DFT results

| Formula | Space group | Method | Formation energy [eV per atom] |
|---|---|---|---|
| HfTiZnIn | P4mm | r²SCAN | -0.21 |